Computed values

Task: estimate the MACE-MPA-0+D3(BJ) (machine-learned potential) result for a neutral vacancy on the indium sublattice (next to 4 P) in ordered In₀.₄Al₀.₆P₀.₄Sb₀.₆ (Cm) (pure-element reservoirs, 30-atom supercell).
Answer: formation energy 3.26 eV

Q: What does SevenNet-l3i5+D3(BJ) (machine-learned potential) give for a neutral vacancy on the nitrogen sublattice (next to 2 Ta) in La₂TaN₃O (Immm) (pure-element reservoirs, 35-atom supercell)?
A: The formation energy is 2.36 eV.

Q: What does r²SCAN+rVV10 give for a neutral scandium-on-yttrium antisite defect in YSc₂Pd₄In (R-3m) (pure-element reservoirs, 32-atom supercell) (remark: doubtful: it includes the strain energy of another functional's geometry)?
A: The formation energy is -0.21 eV.

Q: What does PET-OMAD-S (machine-learned potential) give for a neutral vacancy on the carbon sublattice (next to 6 Ti) in Ti₂MoC₂Si (P6₃mc) (pure-element reservoirs, 48-atom supercell)?
A: The formation energy is 2.07 eV.

Q: What does MACE-MPA-0 (machine-learned potential) give for a neutral selenium-on-sulfur antisite defect (site 2 of 2) in Mg₃S₂Se (Cc) (pure-element reservoirs, 72-atom supercell)?
A: The formation energy is 0.35 eV.

Task: estimate the DFT (PBEsol) result for a neutral platinum-on-magnesium antisite defect (next to 7 Pt and 1 Rh) in Mg₃RhPt₂ (P-3m1) (pure-element reservoirs, 48-atom supercell).
Answer: formation energy 1.78 eV

Q: What does r2SCAN meta-GGA give for a neutral vacancy on the palladium sublattice in BaPd₂Al (R-3m) (pure-element reservoirs, 52-atom supercell)?
A: The formation energy is 1.45 eV.

Task: estimate the HSE06 hybrid DFT result for a neutral Sb-on-Zr antisite (8-fold site) in Zr5Sb3 (P63/mcm) (48-atom cell, Sb-rich) (remark: doubtful: it includes the strain energy of another functional's geometry).
Answer: formation energy 1.23 eV

Q: What does DFT (PBEsol) give for a neutral Rh interstitial in CsRhSe2 (P-3m1) (36-atom cell, from the pure elements) (remark: doubtful)?
A: The formation energy is 2.45 eV.

Q: What does rev-vdW-DF2 give for a neutral vacancy on the palladium sublattice in Pd₂Se₃ (R-3c) (Se-rich case, periodic cell with 30 atoms) (remark: doubtful: it includes the strain energy of another functional's geometry)?
A: The formation energy is -0.01 eV.

Task: estimate the PBEsol+D3(BJ) result for a neutral O interstitial in LiLaC2O6 (C2/c) (40-atom cell, from the pure elements) (remark: doubtful: it includes the strain energy of another functional's geometry).
Answer: formation energy 1.29 eV

Q: What does DFT-LDA give for a neutral vacancy on the indium sublattice in Cs₂InF₅ (P4/mmm) (pure-element reservoirs, 32-atom supercell) (remark: doubtful: it includes the strain energy of another functional's geometry)?
A: The formation energy is 14.05 eV.

Task: estimate the SG4 result for a neutral gold-on-zirconium antisite defect (11-fold site) in Zr₆AuBi₂ (P31m) (pure-element reservoirs, 27-atom supercell) (remark: doubtful: it includes the strain energy of another functional's geometry).
Answer: formation energy 1.41 eV

Q: What does r2SCAN meta-GGA give for a neutral Rh vacancy (site 2 of 2) in FeRh2Co (I-4m2) (32-atom cell, from the pure elements) (remark: doubtful)?
A: The formation energy is 1.64 eV.

Q: What does optPBE-vdW give for a neutral Sn vacancy (next to 1 Ni, 4 Pd and 4 Sn) in Pd3NiSn6 (P21/c) (40-atom cell, from the pure elements) (remark: doubtful: it includes the strain energy of another functional's geometry)?
A: The formation energy is 0.96 eV.

Task: estimate the DFT (PBEsol) result for a neutral Sn interstitial in Sn12GeSiO16 (P3m1) (30-atom cell, from the pure elements).
Answer: formation energy 1.82 eV

Q: What does OFR2 give for a neutral In-on-Pt antisite (site 3 of 4) in Pt9ZnIn2 (P4/mmm) (24-atom cell, from the pure elements) (remark: doubtful: it includes the strain energy of another functional's geometry)?
A: The formation energy is -0.11 eV.

Q: What does BEEF-vdW give for a neutral vacancy on the selenium sublattice (site 2 of 2) in ordered PbS₀.₅Se₀.₃₇₅Te₀.₁₂₅ (P-1) (pure-element reservoirs, 32-atom supercell) (remark: doubtful: it includes the strain energy of another functional's geometry)?
A: The formation energy is 2.17 eV.

Task: estimate the HSE06 hybrid DFT result for a neutral vacancy on the gallium sublattice (site 2 of 2) in BaGa₄O₇ (C2/c) (pure-element reservoirs, 24-atom supercell).
Answer: formation energy 10.08 eV

Task: estimate the r2SCAN meta-GGA result for a neutral vacancy on the strontium sublattice in SrAuZn₂Sn (I4mm) (pure-element reservoirs, 25-atom supercell).
Answer: formation energy 3.45 eV

Task: estimate the PET-OMAD-S (machine-learned potential) result for a neutral vacancy on the silicon sublattice in NbSi (P2₁3) (Si-rich case, periodic cell with 32 atoms).
Answer: formation energy 3.23 eV

Q: What does MACE-MPA-0 (machine-learned potential) give for a neutral vanadium-on-titanium antisite defect in TiV₅Sb₂ (P-4m2) (pure-element reservoirs, 32-atom supercell)?
A: The formation energy is 0.36 eV.

Q: What does r²SCAN+D3(BJ)+SOC give for a neutral vacancy on the antimony sublattice in AgIn₃Sb₂Te₂ (P-4m2) (pure-element reservoirs, 32-atom supercell) (remark: doubtful: it includes the strain energy of another functional's geometry)?
A: The formation energy is 2.70 eV.

Q: What does DFT-LDA give for a neutral native chromium interstitial in TlCrOsO₆ (P312) (pure-element reservoirs, 27-atom supercell) (remark: doubtful: it includes the strain energy of another functional's geometry)?
A: The formation energy is -2.76 eV.